First-principles data

Compound & Symmetry & System & expt. & Method & Remark & Result \\
\hline
gallium nitride (GaN) & - & - & thermal conductivity 2.3 W/(cm K), or 230 W/(m K) (wurtzite), thermal conductivity 2 W/(cm K) (single crystal, 1e+18 carriers per cm³, in the basal plane, 298 K, n-type, laser flash), thermal conductivity 2 W/(cm K) (single crystal, 1e+18 carriers per cm³, along c, 298 K, n-type, laser flash) & PET-OMat-S (machine-learned potential) & - & average κ$_L$ at 300 K 190.5 W/m-K; κ$_L$ (⊥ c, 300 K) 192.6 W/m-K; phonon thermal conductivity along the c-axis at 300 K 186.1 W/m-K; average κ$_L$ at 300 K (isotopically pure) 251.0 W/m-K \\
CdZn3S2Te2 & R3m & - & - & r2SCAN & doubtful & average κ$_L$ at 300 K 2.918 W/m-K; phonon thermal conductivity along the c-axis at 300 K 2.109 W/m-K \\
Cd$_3$S$_2$Te & #160 & - & - & PET-OMAD-S (machine-learned potential) & - & average κ$_L$ at 300 K 3.989 W/m-K; κ$_L$ (⊥ c, 300 K) 4.502 W/m-K; phonon thermal conductivity along the c-axis at 300 K 2.963 W/m-K; average κ$_L$ at 300 K (isotopically pure) 4.062 W/m-K \\
ordered In$_{0.75}$Al$_{0.25}$Sb & #38 & - & - & PET-OMat-S+D3(BJ) (machine-learned potential) & - & average κ$_L$ at 300 K 6.817 W/m-K; average κ$_L$ at 300 K (isotopically pure) 6.848 W/m-K \\
aluminum nitride (AlN) & - & - & thermal conductivity 170 W/(m K) (manufacturer's data), thermal conductivity 285 W/(m K) (hexagonal) & r2SCAN & - & average κ$_L$ at 300 K 328.6 W/m-K; phonon thermal conductivity along the c-axis at 300 K 313.3 W/m-K; average κ$_L$ at 300 K (isotopically pure) 329.0 W/m-K \\
InGa$_4$Al$_3$P$_8$ & #160 & - & - & PET-OMat-S (machine-learned potential) & - & average κ$_L$ at 300 K 28.84 W/m-K; κ$_L$ (⊥ c, 300 K) 36.24 W/m-K; phonon thermal conductivity along the c-axis at 300 K 14.04 W/m-K; average κ$_L$ at 300 K (isotopically pure) 29.56 W/m-K \\
ordered Sn$_{0.125}$Si$_{0.875}$ & #25 & - & - & r2SCAN & doubtful: two programs disagree under PBEsol & average κ$_L$ at 300 K 45.63 W/m-K; average κ$_L$ at 300 K (isotopically pure) 49.62 W/m-K \\
MgZnO2 & P-6m2 & at 1.5 GPa & - & PET-OMat-S (machine-learned potential) & - & average κ$_L$ at 300 K 25.75 W/m-K; κ$_L$ (⊥ c, 300 K) 20.62 W/m-K; phonon thermal conductivity along the c-axis at 300 K 36.02 W/m-K; average κ$_L$ at 300 K (isotopically pure) 26.72 W/m-K \\
cubic boron arsenide & #216 & - & thermal conductivity 1300 W/(m K) (zincblende, single crystal, 298 K) & PET-OMat-S (machine-learned potential) & - & average κ$_L$ at 300 K 1022 W/m-K; average κ$_L$ at 300 K (isotopically pure) 1155 W/m-K \\
ordered In$_{0.2}$Al$_{0.8}$P & #160 & +0.5% biaxial strain in the (0001) plane & - & PET-OMAD-S (machine-learned potential) & - & average κ$_L$ at 300 K 29.92 W/m-K; κ$_L$ (⊥ c, 300 K) 38.38 W/m-K; average κ$_L$ at 300 K (isotopically pure) 29.96 W/m-K \\
BeZnS$_2$ & #115 & - & - & PET-OMat-S+D3(BJ) (machine-learned potential) & - & average κ$_L$ at 300 K 29.73 W/m-K; κ$_L$ (⊥ c, 300 K) 34.15 W/m-K; phonon thermal conductivity along the c-axis at 300 K 20.89 W/m-K; average κ$_L$ at 300 K (isotopically pure) 33.03 W/m-K \\
calcium cyanamide (CaCN$_2$) & #194 & - & - & PET-MAD-S 1.6 (machine-learned potential) & - & average κ$_L$ at 300 K 14.60 W/m-K; κ$_L$ (⊥ c, 300 K) 15.35 W/m-K; phonon thermal conductivity along the c-axis at 300 K 13.11 W/m-K; average κ$_L$ at 300 K (isotopically pure) 14.82 W/m-K \\